crystal	space group	expt.	theory	calculated band gap E_g [eV]
Sr2MgWO6	I4/m	optical gap = 3.6 eV (onset of absorption, approximate)	G0W0 with spin-orbit coupling	5.05
Ra3Sb4	Fdd2	-	HSE06	0.98
Ba2YAgO4	P4/mmm	-	HSE06	3.17
TeSeO4	Cc	-	HSE06	4.13